ordered CdS0.6Se0.4 (I-4m2), -1% [001] uniaxial strain; HSE06 hybrid DFT (remark: without LO-TO splitting); highest-frequency Γ mode without LO–TO splitting: 281 cm-1
Cd5SeTe4 (R3m), on the lattice of Hg5SeTe4; r2SCAN meta-GGA (remark: without LO-TO splitting); highest-frequency Γ mode without LO–TO splitting: 180 cm-1